Calculated properties

At the AM05 level, Pd shows a spin moment of Pd of 0.00 μB.